[DFT (LDA)] LaRhAl2, slab cut parallel to the (001) plane, approximately 11 Å thick, indexed in the unit cell of the ordered structure: work function = 4.06 eV
[rev-vdW-DF2] Ca5Ag4Zn, slab cut parallel to the (101) plane, ~7 Å thick ({510} of the parent cubic lattice): work function = 3.35 eV
[SG4] SrMgZnGe2(100) (#119), 10.9 Å thin film: work function = 3.46 eV
[DFT (r2SCAN)] V4Ru4Ir5(100) (#87), 4.8 Å thin film: work function = 4.56 eV
[DFT (r2SCAN)] Sc2BiO2(101) (#139), 3.5 Å thin film: work function = 3.78 eV
[optB86b-vdW] Sc2ZrNiAu2Al3(010) (#38), 18.7 Å thin film: work function = 3.95 eV
[DFT (PBEsol)] ZrIn2Al(100) (#139), 10.3 Å thin film: work function = 4.24 eV
[hybrid DFT (HSE06)] SrCa2Au3 (P4/mmm), (110) surface, 10.3 Å film: work function = 2.66 eV
[DFT (r2SCAN)] W5Ag3(100) (#71), 5.0 Å thin film (remark: doubtful: the cell's symmetry or starting geometry may have kept it from a lower structure): work function = 4.06 eV
[HSE03] Ag3Te2(101) (#113), 8.3 Å thin film: work function = 5.50 eV
[HSEsol] La3Ag4Sn2Ge2(110) (#12), 19.4 Å thin film: work function = 3.63 eV
[vdW-DF3-opt2] MoRu3Al2(110) (#123), 8.4 Å thin film: work function = 4.96 eV
[DFT (PBEsol)] HoPO4, slab cut parallel to the (110) plane, about 10 Å thick, with sulfur in place of the outermost oxygen: work function = 5.73 eV
[hybrid DFT (HSE06)] HfMnIr2(110) (#225), 4.4 Å thin film: work function = 4.34 eV
[r2SCAN+SOC] BaRhIrSn2 (P4/nmm), (100) surface, 4.6 Å film: work function = 3.34 eV
[DFT (PBEsol)] Hf2CuIn(100) (#139), 8.8 Å thin film: work function = 4.11 eV
[DFT (PBEsol)] LaFeO3(11-20) (#167), 5.4 Å thin film: work function = 4.23 eV
[hybrid DFT (HSE06)] LuSn2, slab cut parallel to the (001) plane, slab thickness of about 8 Å: work function = 3.99 eV
[DFT (r2SCAN)] HfSTe, freestanding sheet: work function = 4.97 eV
[MS-PBEl] Hf4IrAs(101) (#124), 4.2 Å thin film: work function = 3.69 eV
[DFT (PBEsol)] HfNb2Se6, Ta substituting for Nb in a sheet, 1 in 6 (remark: doubtful: the cells may differ in a second way, such as a distortion that only some of them made, so their differences needn't come from the stated change): work function = 5.26 eV
[DFT (LDA)] TaIrAl (P-62m), (10-10) surface, 19.3 Å film: work function = 4.51 eV
[DFT (PBEsol)] Ta5W3(110) (#123), 6.8 Å thin film: work function = 4.88 eV
[hybrid DFT (HSE06)] IrZn8, slab cut parallel to the (100) plane, ~8 Å thick ({110} of the parent cubic lattice), outermost Zn replaced by Cd: work function = 3.87 eV
[DFT (PBEsol)] Ca2CuFeO3S, (100) film, about 8 Å thick, with Mn for the outermost Fe: work function = 3.58 eV
[DFT (r2SCAN)] CdAt2, point defect V_At[0] in a sheet, supercell of 36 atoms (remark: doubtful): work function = 3.65 eV
[DFT (PBEsol)] NdCoSb2(100) (#129), 4.3 Å thin film: work function = 4.12 eV
[vdW-DF3-opt1] Ti4AgAl5(110) (#123), 8.0 Å thin film: work function = 4.32 eV
[DFT (r2SCAN)] Hf3RhCo2(110) (#123), 8.9 Å thin film: work function = 4.04 eV
[MGGAC] NiAu5, (100) film, about 13 Å thick ({100} on the underlying tetragonal axes), with Cu for the outermost Au: work function = 4.65 eV
[mBEEF] ScNbSi (I4/mmm), (100) surface, 7.7 Å film: work function = 3.63 eV
[vdW-DF2] TiNb3Ga2(010) (#65), 13.0 Å thin film: work function = 4.55 eV